According to mBEEF, a nanosheet of monoclinic LuInI6 [C2] (1 monolayer) has an electron affinity of 4.70 eV. At the MS0 level, the (010) surface of Ag2SiTe3 [Cc] (6.6 Å film) shows an electron affinity of 5.06 eV. According to LAK, a (0 1 0)-oriented surface of monoclinic Pb3S2Se [P21/m] (film 8.4 angstroms in thickness) has an electron affinity of 2.97 eV. According to HSE12, a (10-10)-oriented surface of rhombohedral Pb2Sn2SeTe3 [R-3m] (film 5.1 angstroms in thickness) has an electron affinity of 3.93 eV. At the vdW-DF3-opt1 level, a tungsten-for-molybdenum substitution (WMo) in a sheet of Cu2MoSe4 (1 in every 4 substituted) shows an electron affinity of 4.34 eV. According to rVV10, a nanosheet of trigonal Na2H6PtO6 [P-3] (1 monolayer) has an electron affinity of 2.21 eV. At the optB88-vdW level, a (11-20)-oriented surface of delafossite ScAgO2 (film 6.4 angstroms in thickness) shows an electron affinity of 3.02 eV. According to HLE16, a (11-20)-oriented surface of trigonal BaVAsO6 [P312] (film 5.0 angstroms in thickness) has an electron affinity of 6.68 eV. At the DFT-LDA level, the (10-11) surface of YBiO3 [R-3] (9.8 Å film) shows an electron affinity of 3.22 eV. According to r2SCAN meta-GGA, a (1 0 0)-oriented surface of orthorhombic ordered Cd0.5Hg0.5S [Pna21] (film 10.8 angstroms in thickness) has an electron affinity of 4.67 eV. At the DFT (PBEsol) level, a (1 1 0)-oriented surface of monoclinic LaCu2F6 [C2/m] (film 14.7 angstroms in thickness) (remark: doubtful: this method may have relaxed the cell to another structure than the given one) shows an electron affinity of 5.22 eV. At the DFT-LDA level, a (0 1 0)-oriented surface of monoclinic Pb4O2SBr2 [C2/m] (film 8.1 angstroms in thickness) shows an electron affinity of 3.24 eV. According to HSE06 hybrid DFT, a (1 0 0)-oriented surface of monoclinic VAlO3 [P21/m] (film 9.8 angstroms in thickness) (remark: not the ground state) has an electron affinity of 3.55 eV. According to DFT-LDA, a (1 0 0)-oriented surface of orthorhombic InAl2NP2 [Imm2] (film 7.5 angstroms in thickness) has an electron affinity of 4.23 eV. At the r2SCAN meta-GGA level, the (001) surface of CuP2 [P21/c] (13.7 Å film) shows an electron affinity of 5.26 eV. According to EV93, the (110) surface of La3CuO6 [P2/m] (12.6 Å film) has an electron affinity of 3.76 eV. At the HSE06 hybrid DFT level, a (11-20)-oriented surface of trigonal Y2CN2O2 [P-3m1] (film 7.4 angstroms in thickness) shows an electron affinity of 1.27 eV. According to HSE06 hybrid DFT, a (11-20)-oriented surface of hexagonal YAuSi [P63mc] (film 4.3 angstroms in thickness) has an electron affinity of 3.59 eV. According to r2SCAN meta-GGA, the (11-20) surface of NaHS [R3m] (15.5 Å film) has an electron affinity of 1.80 eV. At the DFT-LDA level, a nanosheet of orthorhombic molybdenum dioxydichloride (MoO2Cl2) [Pmc21] (2-layer stack) shows an electron affinity of 6.06 eV. At the DFT (PBEsol) level, a (1 0 0)-oriented surface of monoclinic CaYAgS3 [P21/m] (film 7.3 angstroms in thickness) shows an electron affinity of 4.18 eV. According to HLE16, a nanosheet of monoclinic Pd2GeO6 [C2/m] (1 monolayer) has an electron affinity of 8.62 eV. According to r2SCAN+D3(BJ), a nanosheet of monoclinic Ge2PtS2Te2 [C2/m] (3-layer stack) has an electron affinity of 5.15 eV. At the HISS level, a (0 0 1)-oriented surface of monoclinic MnSe2O5 [C2/c] (film 10.2 angstroms in thickness) shows an electron affinity of 2.42 eV. According to HSEsol, a (1 0 0)-oriented surface of tetragonal Ca2B2SiO7 [P-421m] (film 3.5 angstroms in thickness) has an electron affinity of 1.43 eV. At the DFT (PBEsol) level, a (1 1 0)-oriented surface of tetragonal ordered Hg0.5Zn0.5O [I-42d] (film 7.0 angstroms in thickness) shows an electron affinity of 4.87 eV. According to r2SCAN meta-GGA, a nanosheet of orthorhombic Si2Se [Cmcm] (1 monolayer) has an electron affinity of 4.62 eV. According to HSE06 hybrid DFT, the (010) surface of ZnBi2F8 [C2/m] (3.7 Å film) has an electron affinity of 3.02 eV. At the r2SCAN+D3(BJ) level, a (11-20)-oriented surface of rhombohedral CsRbHCl [R3m] (film 9.1 angstroms in thickness) shows an electron affinity of 0.47 eV. At the r2SCAN+D3(BJ)-ATM level, the (010) surface of FrSeO2F [P21/m] (16.5 Å film) shows an electron affinity of 2.88 eV. According to HSE06 hybrid DFT, a (1 0 0)-oriented surface of orthorhombic HgZnSeTe [Pmn21] (film 8.5 angstroms in thickness) has an electron affinity of 3.88 eV. According to HSE12, a (1 0 0)-oriented surface of tetragonal MgGa2GeN4 [I-42m] (film 9.2 angstroms in thickness) has an electron affinity of 5.61 eV.